## Ag2Al2Cu3 in R3m, neutral Cu vacancy (V_Cu) (next to 6 Al and 6 Cu), vs. pure elements, 28 atoms/cell
r²SCAN+D3(BJ)-ATM results
formation energy E_f: 0.95 eV

## Cd2Zn5S6Se in R3m, neutral Zn vacancy (site 2 of 5), 42-atom cell, from the pure elements
r²SCAN results
formation energy E_f: 4.44 eV

## Zn4S3Te in P-4m2, neutral O interstitial, 32-atom cell, from the pure elements
r²SCAN-L results
remark: doubtful: it includes the strain energy of another functional's geometry
formation energy E_f: -0.40 eV

## Pd9AuIn2 in P4/mmm, neutral In vacancy, 24-atom cell, from the pure elements
PET-OMAD-S (machine-learned potential) results
formation energy E_f: 3.57 eV

## CuPbSe3Yb in Cmcm, neutral Pb vacancy (V_Pb), vs. pure elements, 36 atoms/cell
HSE results
remark: doubtful: it includes the strain energy of another functional's geometry
formation energy E_f: 2.79 eV

## Cu2SnCl6, neutral Cu vacancy in a sheet, 36-atom cell, from the pure elements
r²SCAN+D3(BJ)-ATM results
remark: doubtful: it includes the strain energy of another functional's geometry
formation energy E_f: 0.00 eV

## InLa2Pd4Si3 in P-4m2, neutral La vacancy (V_La), vs. pure elements, 30 atoms/cell
r²SCAN results
formation energy E_f: 4.36 eV

## I4K2NaTl in P2/m, neutral K vacancy (V_K) (site 2 of 2), vs. pure elements, 32 atoms/cell
MACE-MPA-0 (machine-learned potential) results
formation energy E_f: 2.76 eV

## Cu2PdSe4 in Imma, neutral Cu on the Se site (Cu_Se) (next to 2 Cu and 2 Pd), vs. pure elements, 28 atoms/cell
GGA-PBEsol results
formation energy E_f: 1.66 eV

## Pb4SnSe2Te3 in Imm2, neutral Se vacancy (site 1 of 2), 30-atom cell, from the pure elements
GGA-PBEsol results
formation energy E_f: 2.25 eV

## CaLa2Bi9 in P4/mmm, neutral H interstitial, 24-atom cell, from the pure elements
GGA-PBEsol results
formation energy E_f: 0.83 eV

## As4La2Pt3Ru in P-4m2, neutral Pt vacancy (V_Pt) (5-fold site), vs. pure elements, 30 atoms/cell
r²SCAN+D3(BJ) results
formation energy E_f: 1.53 eV

## C3NbTi2 in P-3m1, neutral C vacancy (V_C) (next to 3 Nb and 3 Ti), vs. pure elements, 24 atoms/cell
r²SCAN results
formation energy E_f: 0.97 eV

## CuIn2 in I41/acd, neutral Cu on the In site (Cu_In) (10-fold site), supercell of 24 atoms, under indium-rich conditions
GGA-PBEsol results
formation energy E_f: 0.96 eV

## Ag3Au12Pd in P4/mmm, neutral Au vacancy (V_Au) (site 5 of 5), vs. pure elements, 32 atoms/cell
HSE results
remark: doubtful: it includes the strain energy of another functional's geometry
formation energy E_f: 0.58 eV

## Cd4S6SeZn3 in R3m, neutral Cd vacancy (V_Cd) (site 2 of 4), vs. pure elements, 42 atoms/cell
GGA-PBEsol results
formation energy E_f: 3.65 eV

## In2Al2AsSb3 in P1, neutral Sb-on-As antisite, 32-atom cell, from the pure elements
DFT-LDA results
remark: doubtful: it includes the strain energy of another functional's geometry
formation energy E_f: 0.09 eV

## AuFeGa2Rh4 in P4/mmm, neutral Au vacancy (V_Au), vs. pure elements, 32 atoms/cell
HSE results
remark: doubtful: it includes the strain energy of another functional's geometry
formation energy E_f: 1.10 eV

## Al5As8Ga3 in Pm, neutral As vacancy (V_As) (site 8 of 8), vs. pure elements, 32 atoms/cell
PET-OMat-S (machine-learned potential) results
formation energy E_f: 3.33 eV

## PPd8Zn2 in P4/mmm, neutral Zn vacancy (V_Zn), vs. pure elements, 44 atoms/cell
r²SCAN+D3(BJ)-ATM results
formation energy E_f: 2.78 eV

## InGa6P7 in Imm2, neutral Ga vacancy (site 3 of 3), 28-atom cell, from the pure elements
HSE results
remark: doubtful: it includes the strain energy of another functional's geometry
formation energy E_f: 5.27 eV

## Cu3Zr5 in P4/mmm, neutral Cu vacancy (V_Cu) (12-fold site), supercell of 32 atoms, under copper-rich conditions
GGA-PBEsol results
remark: doubtful: the cells may differ in a second way, such as a distortion that only some of them made, so their differences needn't come from the stated change
formation energy E_f: 1.06 eV

## In2NTi2 in R-3m, neutral O interstitial (O_i), vs. pure elements, 35 atoms/cell
r²SCAN results
formation energy E_f: -2.79 eV

## HfZrS2Se2 in P21/m, neutral Zr-on-Hf antisite, 24-atom cell, from the pure elements
PET-OMat-S (machine-learned potential) results
remark: doubtful: it includes the strain energy of another functional's geometry
formation energy E_f: 0.04 eV

## SSeW in Pnma, neutral S vacancy (V_S), vs. pure elements, 24 atoms/cell
PET-MAD-S 1.6+D3(BJ) (machine-learned potential) results
formation energy E_f: 3.92 eV

## CMoNTi in P3, neutral N vacancy (V_N), vs. pure elements, 36 atoms/cell
r²SCAN+SOC results
remark: doubtful: it includes the strain energy of another functional's geometry
formation energy E_f: 2.12 eV

## Mo2SSe7W2 in P3m1, neutral Se vacancy (V_Se) (site 1 of 7), vs. pure elements, 36 atoms/cell
DFT-LDA results
remark: doubtful: it includes the strain energy of another functional's geometry
formation energy E_f: 3.32 eV

## Ca2P3Pt7Sc in I-4m2, neutral Pt vacancy (V_Pt) (site 2 of 4), vs. pure elements, 26 atoms/cell
GGA-PBEsol results
formation energy E_f: 1.78 eV

## BiPd14Zr in P4/mmm, neutral Pd vacancy (V_Pd) (site 5 of 5), vs. pure elements, 32 atoms/cell
HSE results
remark: doubtful: it includes the strain energy of another functional's geometry
formation energy E_f: 1.42 eV

## MgO8Sn2Zn3 in C2/m, neutral Sn vacancy (V_Sn), vs. pure elements, 28 atoms/cell
MACE-MPA-0+D3(BJ) (machine-learned potential) results
formation energy E_f: 9.79 eV

## PdNi3Se6 in R3, neutral Se vacancy (site 2 of 2), 30-atom cell, from the pure elements
BEEF-vdW results
remark: doubtful: it includes the strain energy of another functional's geometry
formation energy E_f: 0.77 eV

## As2BGa in P3m1, neutral B on the As site (B_As) (site 2 of 6), vs. pure elements, 48 atoms/cell
SCAN results
remark: doubtful: it includes the strain energy of another functional's geometry
formation energy E_f: 2.87 eV